Computed values

The (10-10) facet of radium strontium sulfide RaSr2S3 (space group P-3m1) (d_slab = 11.3 Å) was studied in HISS, where its VBM depth below vacuum equals 4.06 eV. a (11-20)-oriented ordered In0.5Al0.5P0.5Sb0.5 surface (space group R3m) (d_slab = 4.2 Å) was studied in GGA-PBEsol, where its VBM depth below vacuum equals 5.34 eV. The (100) surface of Tl2TiO3 (space group Pnma) (12.6 Å film) was studied in HSE, where its VBM depth below vacuum equals 5.57 eV. The (11-20) facet of silver bromide AgBr3 (space group R-3m) (d_slab = 4.2 Å) was studied in SCAN+rVV10, where its VBM depth below vacuum equals 6.51 eV. a (100)-oriented ordered Mg0.25Zn0.75O surface (space group I4/mmm) (d_slab = 10.6 Å) was studied in r²SCAN, where its VBM depth below vacuum equals 4.93 eV. a (110)-oriented Cs1 F1 I1 surface (space group I4/mmm) (d_slab = 6.2 Å) was studied in mBEEF, where its VBM depth below vacuum equals 5.77 eV. The (100) facet of sodium lithium chromium oxide NaLi2CrO4 (space group I-42m) (d_slab = 5.0 Å) was studied in HISS (remark: doubtful: this k-mesh is coarse for a metal), where its VBM depth below vacuum equals 6.88 eV. a (100)-oriented C1 F1 La1 N2 surface (space group Cmcm) (d_slab = 7.7 Å) was studied in LDA, where its VBM depth below vacuum equals 5.43 eV. Within HSE, the (100) facet of mercury selenide HgSe (space group Pmmn) (d_slab = 10.8 Å) is found to have a VBM depth below vacuum of 5.97 eV. Measurements on HgSe (F-43m) find an ionisation energy of 5.8 eV (photoelectric threshold). a (100)-oriented ordered CdS0.6Te0.4 surface (space group Imm2) (d_slab = 4.3 Å) was studied in LDA, where its VBM depth below vacuum equals 5.95 eV. A freestanding sheet of H2 S2 Se1 Th2 was studied in PBEsol+SOC, where its VBM depth below vacuum equals 7.05 eV. The (010) surface of Ga4N2PAs (space group Cm) (7.1 Å film) was studied in r²SCAN, where its VBM depth below vacuum equals 5.33 eV. a (010)-oriented ordered In0.6Al0.4P0.6Sb0.4 surface (space group Cm) (d_slab = 8.4 Å) was studied in PBEsol+D3(BJ), where its VBM depth below vacuum equals 5.16 eV. a (11-20)-oriented Ba2 I1 P1 surface (space group R-3m) (d_slab = 9.4 Å) was studied in vdW-DF-C09, where its VBM depth below vacuum equals 2.58 eV. A freestanding sheet of Hf1 Se4 Te1 (space group C2/m) (2-layer-thick film) was studied in optB88-vdW, where its VBM depth below vacuum equals 5.78 eV. The (010) facet of gallium oxide GaO (space group Immm) (d_slab = 4.0 Å) was studied in GGA-PBEsol, where its VBM depth below vacuum equals 5.73 eV. A sheet of Ga8Te3Se5 (space group Cm) (2 layers) was studied in HISS (remark: doubtful), where its VBM depth below vacuum equals 6.19 eV. a (100)-oriented Cd2 Se1 Te2 Zn1 surface (space group Cmc21) (d_slab = 19.8 Å) was studied in HSE, where its VBM depth below vacuum equals 5.89 eV. A sheet of CuI (space group P-3m1) (1 layer) was studied in SCAN, where its VBM depth below vacuum equals 4.95 eV. In experiments on CuI (F-43m), the ionisation energy is 6 eV (photoemission threshold). Within rev-vdW-DF2, a (010)-oriented As1 Ga1 In1 N1 surface (space group Cm) (d_slab = 5.5 Å) is found to have a VBM depth below vacuum of 4.98 eV. Within HSE06+D3, a sheet of Hf3TiS4Se4 (space group Cm) (1 layer) is found to have a VBM depth below vacuum of 6.22 eV. Within r2SCAN+SOC, the (110) facet of barium indium germanide Ba3In2Ge4 (space group C2/m) (d_slab = 8.4 Å) is found to have a VBM depth below vacuum of 2.73 eV. Within SG4, the (100) facet of silver cadmium aluminum oxide AgCd2AlO4 (space group I-42m) (d_slab = 12.6 Å) is found to have a VBM depth below vacuum of 6.30 eV. Within LDA, a (100)-oriented As1 In3 P2 surface (space group Pmn21) (d_slab = 8.4 Å) is found to have a VBM depth below vacuum of 5.25 eV.